Computed values

Compound; System; Functional; Remark; O K-edge absorption cross section at the 1st of 4 peaks [Mb]; O K-edge XAS peak cross-section (peak 2 of 4) [Mb]; Peak absorption cross section σ_peak at the oxygen K edge (3rd peak out of 4) [Mb]; O K-edge absorption cross section at the 4th of 4 peaks [Mb]
non-crystalline InGaZnO₄; O atom (neighbours Ga at 1.84 Å (which has 4 O), In at 2.10 Å (6 O), In at 2.20 Å (5 O)), defect-free, quenched sample 5, 1 eV broadening, energy scale calibrated to ZnO's measured peak; r²SCAN with half a core hole; "not checked against measurements; a learned potential made the glass"; 0.95; 0.94; 0.97; 0.46